Simulation summary

| formula | space group | system | theory | result |
|---|---|---|---|---|
| Mn5CdSe | P4/mmm | +1.6% biaxial strain in the (001) plane | DFT-PBEsol | density of states within about 0.4 eV of the Fermi energy 0.837 states/eV per atom; largest atomic spin magnetic moment 3.238 μ_B; strain energy E_s 3.866 meV/atom; average in-plane normal stress (+ tensile, − compressive) 2.673 GPa |
| ZrTi2N3 | P-3m1 | P3m1 order with 33% unlike pairs | DFT-PBE | density of states within about 0.4 eV of the Fermi energy 0.373 states/eV per atom |
| monoclinic C6Hf5Zr | C2/m | - | DFT (r2SCAN) | density of states within about 0.4 eV of the Fermi energy 0.125 states/eV per atom |
| rhombohedral FeMn2Te3 | R-3c | pressurized to 4 GPa | DFT-PBEsol | density of states within about 0.4 eV of the Fermi energy 1.072 states/eV per atom; spin polarization around the Fermi energy -28.63 %; largest atomic spin magnetic moment 1.991 μ_B |